Simulation summary

| Compound | Space group | Case | Theory | Remark | Result |
|---|---|---|---|---|---|
| (100)-oriented CdSn4Te5 surface | I4/mmm, No. 139 | 8.8 Å film | BEEF-vdW | - | IP 4.73 eV |
| Ca2Cu2AsSb | P-6m2, No. 187 | - | PBEsol | doubtful: the average over energy may be far from the value at the Fermi level itself, and can even change the other way | density of states within about 0.4 eV of the Fermi energy 0.235 states/eV per atom |
| (11-20)-oriented Cd4SnS4Se surface | R3m, No. 160 | 5.8 Å film | HSE06 | doubtful: the cell's symmetry or starting geometry may have kept it from a lower structure | IP 4.73 eV |
| Hf2TiNbSi8 | C222, No. 21 | Ta dopant on a Hf site (Ta_Hf), 1 in 8 | PBEsol | - | substitution energy 0.06 eV |
| (100)-oriented NpAs2 surface | P4/nmm, No. 129 | 3.9 Å film | r2SCAN | - | computed Eg 0.00 eV |
| (110)-oriented CoNi3Cu2 surface | P4mm, No. 99 | 3.5 Å film | LDA | doubtful | spin polarisation near the Fermi level -71.69 % |
| Sc4GeS3 | - | film with its surfaces parallel to the (100) planes, about 8 Å thick, with Y for the outermost Sc | PBEsol | doubtful | density of states within about 0.2 eV of the Fermi energy 0.302 states/eV per atom |
| Sr2Au3Ga4Bi | P-4m2, No. 115 | - | HSE06 | - | density of states within about 0.4 eV of the Fermi energy 0.323 states/eV per atom |
| Hf5ZrC3N3 | P3m1, No. 156 | neutral Hf vacancy (V_Hf) (site 5 of 5), 36-atom cell, from the pure elements | r²SCAN+SOC | doubtful: it includes the strain energy of another functional's geometry | E_form 2.79 eV |
| baryte (BaSO4) | - | - | HSE12 | - | computed minimum direct band gap 8.672 eV |
| CaAl2Se4 | I422 | (100) surface, 14.9 Å film | WC | - | EA 3.44 eV |
| (110)-oriented Zr2VN2 surface | C2/m, No. 12 | 12.3 Å film | PBEsol+DMFT | - | largest screened d-shell local moment in the paramagnetic phase 0.298 Bohr magnetons; largest unscreened (instantaneous) d-shell local moment 1.793 Bohr magnetons; m*/m_band 1.173 |